Ga6AlBAs8 (space group Pm), neutral As antisite on the Al site (AsAl), 64-atom cell / HSE06 hybrid DFT / calculated HOMO-LUMO gap: 0.000 eV
MgHfIr2 (space group P4/mmm), Zn substitutional on Mg (ZnMg), 1 in 8 / DFT-LDA / calculated HOMO-LUMO gap: 0.000 eV
CuSeO4 (space group C2/c), neutral Se monovacancy (VSe), 36-atom cell / DSH / calculated HOMO-LUMO gap: 3.700 eV / total spin magnetic moment of the cell: 4 Bohr magnetons / highest spin magnetic moment among all atomic sites: 0.884 Bohr magnetons
FeGaAl (space group I4mm), neutral Fe vacancy, 27-atom cell / AM05 / calculated HOMO-LUMO gap: 0.034 eV
MoTe2, Nb substituting for Mo in a sheet, 1 in 12 / HSE06 hybrid DFT / calculated HOMO-LUMO gap: 0.000 eV
beta-NaFeO2-type MgSiN2, Mn substitutional on Si (MnSi), 1 in 8 / r2SCAN meta-GGA / calculated HOMO-LUMO gap: 0.734 eV
Sc5Cu5O13 (space group P1), Y substitutional on Sc (YSc) (site 3 of 5), 10% Y / r²SCAN+D3(BJ)-ATM / calculated HOMO-LUMO gap: 0.059 eV
chalcopyrite CuGaTe2 (space group I-42d), Mn substituting for Ga, 1 in 10 / vdW-DF2 (remark: doubtful: the moment doesn't fit the electron count, so bands are partly filled on this k-mesh) / calculated HOMO-LUMO gap: 0.000 eV
Sn3GeSi6 (space group Cm), Pb substituting for Sn (site 1 of 3), 1 in 9 / DFT-LDA / calculated HOMO-LUMO gap: 0.000 eV
TaCl3Br (space group Immm) / MS1 / calculated HOMO-LUMO gap: 1.261 eV
c-Zr3N4 (space group I-43d), Ru substituting for Zr, 1 in 12 / AM05 / calculated HOMO-LUMO gap: 0.031 eV
Ag2ZnSnS3Te (space group P1), Bi substituting for Te, 1 in 5 / DFT-LDA (remark: doubtful: the moment doesn't fit the electron count, so bands are partly filled on this k-mesh) / calculated HOMO-LUMO gap: 0.000 eV